First-principles data

With vdW-DF2, we obtain for MgY3Sn2 in P4/mmm (on the lattice of MgY3Ga2) a calculated band gap of 0.00 eV.

Calculations on InNiSb in F-43m, #216 with HSE yield a cell volume per atom of 19.8 Å³ per atom.